{"compound": "cadmium zinc sulfide (Cd4Zn3S7)", "space_group": "#160", "method": "PBEsol", "remark": "without LO-TO splitting", "maximum zone-center phonon frequency (no LO-TO splitting) [cm^-1]": 335}
{"compound": "intermetallic La2Au", "space_group": "#71", "method": "MACE-MPA-0 (machine-learned potential)", "volume [Å^3/atom]": 33.4}
{"compound": "calcium yttrium silver selenide (CaYAgSe3)", "space_group": "#63", "method": "HISS+SOC", "calculated direct gap Eg,dir [eV]": 2.668}
{"compound": "Ba2AgO2F", "space_group": "R-3m", "method": "optB86b-vdW", "heat of formation [eV/atom]": -2.47}
{"compound": "intermetallic Au3In2Sn", "space_group": "#155", "method": "PBEsol", "heat of formation [eV/atom]": -0.10}
{"compound": "ZnGa2Te4", "space_group": "P-42m", "method": "TASK", "calculated electronic band gap [eV]": 1.51, "observed": "ZnGa2Te4 (defect chalcopyrite, I-4): band gap = 1.35 eV (298 K)"}
{"compound": "magnesium titanium oxide (Mg6TiO8)", "space_group": "#225", "system": "+0.75% uniaxial strain along [001]", "method": "SevenNet-0 (machine-learned potential)", "volume [Å^3/atom]": 10.4}
{"compound": "intermetallic BaPt3", "space_group": "#166", "method": "r²SCAN+SOC", "heat of formation [eV/atom]": -0.68}
{"compound": "MgYIr4", "space_group": "F-43m", "method": "PBEsol", "remark": "without LO-TO splitting", "maximum zone-center phonon frequency (no LO-TO splitting) [cm^-1]": 250}
{"compound": "niobium osmium phosphide (NbOsP)", "space_group": "#216", "method": "mTASK", "hole eff. mass (directional harmonic avg.) [m0]": 0.469}
{"compound": "Cu2GeSTe2", "space_group": "#44", "method": "HSE06", "heat of formation [eV/atom]": -0.21}
{"compound": "MgCdHgS3", "space_group": "Cm", "method": "r2SCAN", "electron effective mass m* [m0]": 0.18}
{"compound": "intermetallic Nb4WMo3", "space_group": "#123", "method": "HSE06", "calculated electronic band gap [eV]": 0.00}
{"compound": "LiHfRhGe", "space_group": "F-43m", "method": "HSE06", "calculated electronic band gap [eV]": 2.06}
{"compound": "PbZn3Te2Se2", "space_group": "#35", "method": "HSE06", "heat of formation [eV/atom]": -0.57}
{"compound": "NaYSSe", "space_group": "#160", "method": "PET-OMAD-S+D3(BJ) (machine-learned potential)", "volume [Å^3/atom]": 22.4}
{"compound": "In3Al2As3Sb2", "space_group": "#160", "method": "r2SCAN", "lattice parameter a [angstrom]": 4.330, "c-axis length [angstrom]": 53.22, "D_calc [g/cm3]": 4.997, "mean nearest-neighbor separation [angstrom]": 2.606}
{"compound": "FeB-type HfSi", "method": "PBEsol", "bulk modulus B [GPa]": 162}
{"compound": "magnesium cadmium sulfide (MgCd3S4)", "space_group": "#215", "method": "rev-vdW-DF2", "minimum optical phonon frequency ω_min at the Γ point (imaginary modes negative) [cm^-1]": 47.97}
{"compound": "Ga3AlAs2N2", "space_group": "P3m1", "method": "PBEsol", "volume [Å^3/atom]": 16.6}
{"compound": "Ga4AlP4Sb", "space_group": "Imm2", "method": "WC", "remark": "doubtful: it includes the strain energy of another functional's geometry", "heat of formation [eV/atom]": -0.33}
{"compound": "HfV2Rh9", "space_group": "P-3m1", "method": "RPA@r²SCAN", "mixing energy relative to VRh3 and HfRh3 in the Pm-3m structure [meV/atom]": 6.431}
{"compound": "intermetallic Ag3AuAl", "space_group": "#8", "method": "PET-OMAD-S (machine-learned potential)", "heat of formation [eV/atom]": -0.12}
{"compound": "LuSH", "space_group": "P63/mmc", "method": "HSE06", "calculated electronic band gap [eV]": 2.81}